Computed values

Crystal	Case	Functional	Remark	Result
ZnEt2 adsorbed on fluorinated anatase TiO2(101), with 5.2 terminal F and 5.2 bridging F per nm²	non-dissociative adsorption, θ = 0.86 nm⁻²	r²SCAN+rVV10	the gap nearly closes, so it's sensitive to the cell and method	nonlocal dispersion component of E$_{ads}$ -0.39 eV
atomic Cl adsorbed on bare wurtzite ZnO(10-10)	surface concentration 0.75E14 cm-2	r²SCAN+rVV10	a self-trapped state could be lower; the gap nearly closes, so it's sensitive to the cell and method	nonlocal dispersion component of E$_{ads}$ -0.13 eV; ΔZPE_ads 0.03 eV; highest-frequency harmonic mode of the adsorbate 290 cm^-1
B2H6 adsorbed on bare Rh(111)	coverage 1.01 per nm², reacted: split into B2H5 (on Rh) and H (on Rh), 2 B-H bonds opened	r²SCAN+rVV10	-	nonlocal dispersion component of E$_{ads}$ -0.41 eV
Cl$_2$/Ta(110), clean surface	coverage 0.81 per nm², reacted: split into 2 × Cl (on Ta), 1 Cl-Cl bond opened	r²SCAN+rVV10	-	nonlocal dispersion component of E$_{ads}$ -0.33 eV
HF/m-HfO$_2$(001) (clean surface)	coverage 0.95 per nm², reacted: split into F (on Hf) and H (on O), 1 F-H bond opened	r²SCAN+rVV10	the surface is metastable, as it has a lower form	nonlocal dispersion component of E$_{ads}$ -0.11 eV
hexafluorobutadiene adsorbed on hydroxylated rutile SnO2(110), with 4.7 terminal OH and 4.7 bridging OH per nm²	non-dissociative adsorption, θ = 0.78 nm⁻²	r²SCAN+rVV10	electrons probably enter the slab's conduction band, so it's sensitive to the cell and method; a lower structure may have been missed; a bond of the surface opens	nonlocal dispersion component of E$_{ads}$ -0.47 eV
GeCl$_4$/Ru(0001), clean surface	coverage 0.99 per nm², reacted: split into GeCl (on Ru) and 3 × Cl (on Ru), 3 Ge-Cl bonds opened	r²SCAN+rVV10	-	nonlocal dispersion component of E$_{ads}$ -0.81 eV
adsorption structure of F$_2$ on bare, non-hydroxylated β-Ga$_2$O$_3$(010)	coverage 0.73 per nm², reacted: split into 2 × F (on Ga), 1 F-F bond opened	r²SCAN+rVV10	the program warned about an electronic state; the gap nearly closes, so it's sensitive to the cell and method; the surface is metastable, as it has a lower form	nonlocal dispersion component of E$_{ads}$ -0.11 eV
InCl$_3$/W(110), clean surface	coverage 0.88 per nm², reacted: split into In (on W) and 3 × Cl (on W), 3 In-Cl bonds opened	r²SCAN+rVV10	-	nonlocal dispersion component of E$_{ads}$ -0.78 eV
HF on Ta-ended bare θ-TaN(0001)	coverage 1.12 per nm², reacted: split into F (on Ta) and H (on Ta), 1 F-H bond opened	r²SCAN+rVV10	the surface is metastable, as it has a lower form	nonlocal dispersion component of E$_{ads}$ -0.13 eV
SiH4 adsorbed on bare Pt(111)	coverage 0.94 per nm², reacted: split into SiH (on Pt) and 3 × H (on Pt), 3 Si-H bonds opened	r²SCAN+rVV10	-	nonlocal dispersion component of E$_{ads}$ -0.31 eV